CsAuSe<sub>2</sub> [Cmcm] by HSE06 hybrid DFT -> calculated band gap 1.72 eV